Computed values

Crystal & Space group & Case & Theory & Remark & Result \\
\hline
Cu4Hf3Sn4 & I-42m & neutral Hf vacancy (site 2 of 2), 33-atom cell, from the pure elements & MACE-MPA-0+D3(BJ) (machine-learned potential) & - & energy of formation 2.16 eV \\
Ca3Zn2As4 & C2/m & Mg substituting for Zn, 1 in 8 & GGA-PBEsol & - & average DOS within approximately ±0.4 eV of the Fermi level 0.161 states/eV per atom \\
Ir$_2$AuZn$_3$ & P4/mmm, tetragonal & (110) slab, t$_{film}$ = 8.7 Å & r²SCAN+SOC & - & computed band gap 0.00 eV \\
ordered Cd$_{0.2}$Hg$_{0.4}$Zn$_{0.4}$Se & I$\bar{4}$m2, tetragonal & (100) slab, t$_{film}$ = 8.3 Å & HISS & - & VBM depth below vacuum 6.23 eV \\
SrCa$_2$Ga & P4/mmm, tetragonal & - & GGA-PBEsol & - & Θ$_D$ (elastic) 223.6 K \\
FrNa2SbS4 & I-42m & Sn substituting for Sb, 1 in 4 & r²SCAN & - & computed widest gap in the density of states around E$_F$ 2.574 eV; computed gap between the highest occupied and lowest unoccupied levels 0.000 eV \\
Hf3S4Te2 & P3m1 & Ta substituting for Hf (site 2 of 3), 1 in 12 & PET-OMat-S (machine-learned potential) & doubtful: it includes the strain energy of another functional's geometry & substitutional energy 2.25 eV \\
Fe$_2$Zr$_3$Si$_4$ & C2/m, monoclinic & Hf atom occupying a Zr lattice site (Hf$_{\mathrm{Zr}}$) (13-fold site), 1/9 substitution & GGA-PBEsol & - & average DOS within approximately ±0.4 eV of the Fermi level 0.561 states/eV per atom \\
IrNiSe$_4$ & C2/m, monoclinic & nanosheet, layer number N = 1 & DFT-LDA & - & work function φ 5.38 eV \\
ordered Hf$_{0.2}$Zr$_{0.8}$Se$_2$ & C2/m, monoclinic & nanosheet, layer number N = 1 & r²SCAN+D3(BJ)-ATM & - & harmonic mean of the directional hole effective masses 0.199 mₑ \\
BaSr$_2$S$_3$ & C2/c, monoclinic & - & HSE & - & E$_f$ -2.31 eV/atom \\
Cs$_2$ZnS$_2$ & Ibam, orthorhombic & neutral O in an interstitial position (O$_{\mathrm{i}}$), supercell size: 30 atoms & HSE & - & computed widest gap in the density of states around E$_F$ 3.570 eV; computed gap between the highest occupied and lowest unoccupied levels 3.570 eV \\
Mg$_3$Ru$_2$PtSn$_3$ & P$\bar{6}$2m, hexagonal & (10$\bar{1}$0) slab, t$_{film}$ = 19.4 Å & r²SCAN & - & specific surface energy 1.16 J/m² \\
In$_2$HfO$_5$ & - & (001)-oriented slab, film thickness ~11 Å, plane indexed on the ordered lattice, Sc replacing the outermost In atoms & vdW-DF & - & conduction band minimum below the vacuum level 2.31 eV \\
TaNb2C3 & P4/nmm & (100) surface, 7.9 Å film & HISS+SOC & doubtful: it includes the strain energy of another functional's geometry & specific surface energy 3.63 J/m² \\
GaB$_2$P$_3$ & P3m1, trigonal & neutral vacancy on the P sublattice (V$_{\mathrm{P}}$) (site 6 of 6), supercell size: 48 atoms & SCAN+rVV10 & - & computed gap between the highest occupied and lowest unoccupied levels 0.000 eV \\
SrCa$_2$Cu$_9$ & C2/m, monoclinic & Fe atom occupying a Cu lattice site (Fe$_{\mathrm{Cu}}$) (site 2 of 3), 1/27 substitution & GGA-PBEsol & - & average DOS within approximately ±0.4 eV of the Fermi level 0.500 states/eV per atom; spin polarization near E$_F$ -12.57 %; net μ$_{spin}$ per cell 2.406 μB; maximum spin magnetic moment on a single atom 2.526 μB \\
Cu$_5$Ge & C2/m, monoclinic & (100) slab, t$_{film}$ = 11.4 Å & r²SCAN & - & specific surface energy 1.53 J/m² \\
La$_2$Ir$_3$AgSb$_4$ & C222, orthorhombic & - & HSE & - & average DOS within approximately ±0.4 eV of the Fermi level 0.352 states/eV per atom \\
orthorhombic Br1 N3 Pb1 & Pnma, no. 62 & (010) facet, 6.3 Å film & WC & doubtful: it includes the strain energy of another functional's geometry & specific surface energy 0.25 J/m² \\
Be3Mn4Si3O12S & P-43n & - & GGA-PBEsol & not the ground state & E$_f$ -2.25 eV/atom \\
tetragonal molybdenum monoboride & - & (100) slab, t$_{film}$ = 6.2 Å & r²SCAN & - & specific surface energy 3.80 J/m² \\
Zr$_3$MoRu$_2$Si$_3$ & Cm, monoclinic & neutral vacancy on the Si sublattice (V$_{\mathrm{Si}}$) (next to 1 Mo, 2 Ru and 6 Zr), supercell size: 27 atoms & r²SCAN+D3(BJ) & - & average DOS within approximately ±0.4 eV of the Fermi level 0.496 states/eV per atom \\
Ti$_4$TaAl$_5$ & P2/m, monoclinic & (110) slab, t$_{film}$ = 5.2 Å & HSE & - & average DOS within approximately ±0.2 eV of the Fermi level 0.590 states/eV per atom \\